Task: estimate the DFT (r2SCAN) result for tetragonal FeGaMg (P4/nmm, No. 129).
Answer: formation energy -0.05 eV per atom

Task: estimate the DFT (r2SCAN) result for the 119Sn Mössbauer spectrum of SnIrTe (P21).
Answer: ⟨δ⟩ relative to CaSnO3 or SnO2 1.98 mm/s

Task: estimate the DFT (r2SCAN) result for monoclinic CLa8Pd2Ru (P2/m, No. 10).
Answer: nearest-neighbour bond length d(La–C) 2.63 Å, nearest-neighbour bond length d(La–Ru) 2.84 Å and nearest-neighbour bond length d(La–Pd) 2.90 Å

Q: What does DFT (r2SCAN) give for cubic ordered In0.75Ga0.25 (Fm-3m, No. 225)?
A: The CIE L* is 97, the a* (CIELAB colour) is 0.00, the CIELAB yellow-blue coordinate b* is 0.00 and the C*ab is 0.00.